First-principles data

| formula | symmetry | system | functional | remark | result |
|---|---|---|---|---|---|
| Ni7Ag2 | P-62m | - | r2SCAN | - | ΔHf 0.28 eV atom⁻¹ |
| C10CdMn2O10 | P-1, no. 2 | - | rVV10 | - | hole conductivity effective mass (directional harmonic mean) 3.669 m_0; shear modulus (VRH average) 6.23 GPa; aggregate Young's modulus Y (VRH) 16.05 GPa; polycrystalline Poisson's ratio ν (Hill average) 0.287 |
| MnFeZrGe2 | I-4m2, no. 119 | (110) biaxial strain, ε = +3% | MVS | - | density of states within about 0.2 eV of the Fermi energy 0.425 states/eV per atom; spin polarization P close to the Fermi level -28.74 %; maximum spin magnetic moment on a single atom 3.211 μB |
| SrTaNO2 | P4mm, no. 99 | - | SevenNet-l3i5 (machine-learned potential) | - | shear modulus (VRH average) 75.22 GPa; aggregate Young's modulus Y (VRH) 190.2 GPa; elastic stiffness coefficient c11 328.0 GPa; elastic stiffness coefficient c12 103.8 GPa; elastic stiffness coefficient c13 95.32 GPa; elastic stiffness coefficient c33 121.3 GPa |
| Mo2CoAg | Pmm2, no. 25 | - | PBEsol | - | density of states within about 0.2 eV of the Fermi energy 0.893 states/eV per atom; average electron speed at the Fermi level 3.078 10⁵ m/s |
| Ir3Rh3Pt2Al8 | C2/m, no. 12 | - | r2SCAN | - | calculated E_gap 0.00 eV |
| YNi2Zn | Pmma | +1.2% shear strain between [100] and [001] | r2SCAN | - | density of states within about 0.2 eV of the Fermi energy 0.673 states/eV per atom; E_strained − E_unstrained 0.080 meV atom⁻¹; stress in shear 0.199 GPa |
| MgCo4In3 | P4/mmm, no. 123 | - | PBEsol | - | density of states within about 0.2 eV of the Fermi energy 0.474 states/eV per atom |
| LiCa2AgCl6 | R3 | at 1 GPa | LAK | doubtful | hole conductivity effective mass (directional harmonic mean) 4.037 m_0 |
| alpha-Mg2V2O7 | P21/c, no. 14 | -2% uniaxial strain parallel to [010] | r2SCAN | - | E_strained − E_unstrained 2.122 meV atom⁻¹; uniaxial tensile stress (negative in compression) -2.888 GPa |
| Cs2FeF6 | P-3m1, no. 164 | AFM, alternating (0001) planes | LDA | doubtful: it includes the strain energy of another functional's geometry | relative energy vs. the run started from ferromagnetic order -65.20 meV per Fe atom |
| Zr4PbSiN2 | P2/m | - | rev-vdW-DF2 | - | density of states within about 0.2 eV of the Fermi energy 0.435 states/eV per atom |
| La4IrSeS2 | P2/m | +1.2% uniaxial strain along [001] | r2SCAN | - | unit cell dimension a 7.371 Å; length of lattice vector b 4.160 Å; c-axis length 7.564 Å; mass density 6.805 g/cm3; mean nearest-neighbour distance 2.926 Å; shortest bond length from La to its first coordination sphere 2.851 Å |
| Pb2ScNbO6 | C2/m, no. 12 | - | MACE-MPA-0 (machine-learned potential) | - | ΔHf -2.41 eV atom⁻¹ |
| ordered Hg2Se0.5S0.5 | R-3m, no. 166 | - | r2SCAN | - | mean atomic volume 23.9 A^3/atom |
| ScSb3Se4Te2 | - | isolated sheet, uniaxial strain of +3% in the sheet plane, transverse to the shortest primitive vector, no Poisson relaxation | r2SCAN | doubtful | conduction band minimum below the vacuum level 4.82 eV |
| ordered ZrMo1.5W0.5O8 | P1, no. 1 | - | PBEsol | - | mean atomic volume 12.9 A^3/atom |
| Nb2CSe2 | R-3m | - | r2SCAN | - | density of states within about 0.2 eV of the Fermi energy 0.209 states/eV per atom |
| MoRh6Ga | P4/mmm, no. 123 | +2.4% uniaxial strain parallel to [100] | LDA (VWN) | - | density of states within about 0.2 eV of the Fermi energy 0.713 states/eV per atom |
| C12H14N4O6Zn | P-1, no. 2 | - | DD-r2SCANH | - | calculated direct band gap 6.081 eV |
| Sn2H2Cl4 | P21/c, no. 14 | at p = 1.5 GPa | DD-RSH-CAM | - | calculated E_gap 5.42 eV |
| VCo4Ga3 | Cmcm, no. 63 | at p = 10 GPa | PBEsol+DMFT | - | long-time d-shell moment in the paramagnet (maximum over sites) 0.315 μB; highest instantaneous on-site magnetic moment of the d electrons 1.783 μB; quasiparticle mass enhancement 1/Z 1.579 |
| ScB2N3 | P63/m, no. 176 | - | rVV10 | - | electron band mass 0.47 m_0 |
| Mo3Co4Ni5 | P4/mmm, no. 123 | under uniaxial strain of -2.25% in the [110] direction, other dimensions fixed | r2SCAN | - | density of states within about 0.4 eV of the Fermi energy 1.222 states/eV per atom; E_strained − E_unstrained 8.174 meV atom⁻¹; uniaxial tensile stress (negative in compression) -10.38 GPa |
| C4H4FN3O | P21/c, no. 14 | - | r2SCAN+D3(BJ) | - | calculated direct band gap 3.620 eV |
| Co3Ni | I4/mmm, no. 139 | - | PBEsol | - | density of states within about 0.2 eV of the Fermi energy 1.026 states/eV per atom; spin polarization P close to the Fermi level -70.75 %; maximum spin magnetic moment on a single atom 1.644 μB |
| Hf4PbSe8Te2 | P3m1, no. 156 | - | rev-vdW-DF2 | - | density of states within about 0.4 eV of the Fermi energy 0.233 states/eV per atom |
| Mg2B3 | C2/m, no. 12 | lattice fixed to that of Mg2C3 | HSE06 | doubtful: a control may not isolate what it is meant to, or may not be quite as described | calculated E_gap 0.00 eV |
| C4H20Al4Cl2P2O6 | P-1, no. 2 | - | rVV10 | doubtful: the cell isn't fully relaxed | hole conductivity effective mass (directional harmonic mean) 2.901 m_0; shear modulus (VRH average) 7.18 GPa; aggregate Young's modulus Y (VRH) 18.99 GPa; polycrystalline Poisson's ratio ν (Hill average) 0.322 |
| Mn3PtPdNi7 | Pmmm, no. 47 | at p = 3 GPa | LDA+SOC | - | magnetization M 1.05 μB per atom |
| Ru9Pt | P-6m2, no. 187 | at p = 5 GPa | PET-MAD-S 1.6 (machine-learned potential) | - | mean atomic volume 13.5 A^3/atom |
| Y2Pt3Pd3 | Pmmm, no. 47 | (001) biaxial strain, ε = +2% | r2SCAN | - | density of states within about 0.2 eV of the Fermi energy 0.646 states/eV per atom; E_strained − E_unstrained 6.972 meV atom⁻¹; mean in-plane stress σ∥ (positive = tensile) 3.106 GPa |